Computed values

When K2SiP2 in No. 72 is calculated with DD-r2SCANH, the DD-r2SCANH minimum direct gap minus fundamental gap is 0.55 eV. We ran phonons alone in r2SCAN, at 300 K on Sc3TlN in No. 221 and found that its electron MFP at 300 K from r²SCAN is 9.6 nm. We ran r2SCAN on Sr2PdH6 in Fm-3m and found that its volume is 12.2 A^3/atom. We ran PBEsol on TcPd2 in No. 71 and found that its volume is 14.2 A^3/atom. We ran HSE06 on Ag2BaSiTe4 in No. 121 and found that its calculated energy band gap is 0.62 eV. We ran HSE06+D3 on ThNI in No. 129 and found that its volume is 24.5 A^3/atom. We ran r2SCAN+rVV10 on TlNbOCl4 in No. 5 and found that its calculated min. direct gap is 2.31 eV. We ran r2SCAN on BaPtGe in No. 198 and found that its volume-normalized absorption cross-section of a small spherical particle in water, averaged over λ = 700–1350 nm is 6.2 μm² per μm³ and its volume-normalized absorption cross-section of a small spherical particle in water, averaged over λ = 400–700 nm is 16.8 μm² per μm³. When (HF)2(CO2) in No. 8 is calculated with r2SCAN+rVV10, the volume is 12.5 A^3/atom. When LaNiAsH2 in P-6m2 is calculated with r2SCAN, the formation enthalpy is -0.79 eV atom⁻¹. When BaGa2SiS6 in P1 is calculated with r2SCAN+rVV10, the frequency of the lowest Γ-point optical mode is 63 cm-1, the ω_max(Γ) with LO–TO splitting is 558 cm-1 and the average frequency ω_avg of the polar lattice vibrations is 84 cm-1. When Ca2AgAuSb2 in No. 26 is calculated with r2SCAN, the volume is 25.1 A^3/atom. When Tl2TeO3 in No. 143 is calculated with HSE06, the total magnetic moment per atom is 0.00 μ_B/atom. When CaMgOsH6 in F-43m is calculated with r2SCAN, the density ρ is 5.18 g/cm³, the ΔE vs. competing phases is 21 meV/atom and the atomisation energy per atom is 3.41 eV atom⁻¹. When Cs2TlAsI6 in No. 12 is calculated with r2SCAN+rVV10, the volume is 44.4 A^3/atom. We ran HSE06 on AgI2 in No. 14 and found that its calculated min. direct gap is 1.98 eV. When ZrNbGa in I4/mmm is calculated with PBEsol, the total magnetic moment per atom is 0.00 μ_B/atom. We ran r2SCAN on ZnGa2P4 in Pna21 and found that its formation enthalpy is -0.39 eV atom⁻¹. We ran HSE06 on AgAuO2 in No. 12 and found that its volume is 15.8 A^3/atom. When LiZn2GaO4 in No. 31 is calculated with HSE06, the formation enthalpy is -1.83 eV atom⁻¹. When K2Bi2Ta2WO12 in Pc (no spin) is calculated with r2SCAN, the formation enthalpy is -2.40 eV atom⁻¹. When Ba3Hf2O7 in No. 139 is calculated with r2SCAN, the calculated Kane energy at the minimum direct band gap is 0.00 eV. We ran r2SCAN on M'-type TbTaO4 and found that its density ρ is 9.05 g/cm³ and its ΔE vs. competing phases is -70 meV/atom. When Ca2Nb2O7 in Cc is calculated with r2SCAN, the high-frequency dielectric constant ε∞ is 4.68, the frequency of the lowest Γ-point optical mode is 45 cm-1, the ω_max(Γ) with LO–TO splitting is 913 cm-1, the average frequency ω_avg of the polar lattice vibrations is 70 cm-1 and the lattice contribution to the static permittivity is 94.8.